DFT results

Within TASK, an O vacancy close to the o-HfO₂(100)/a-SiO₂ heterointerface (orthorhombic HfO₂, 1.8 Å from interface 1, Hf CN = 3) (remark: one site in one model; the defect moves or rebonds away from this site; the same calculation in HSE06 missed its lab check) is found to have a CTL (+2/0) relative to the o-HfO₂ VBM of 4.58 eV.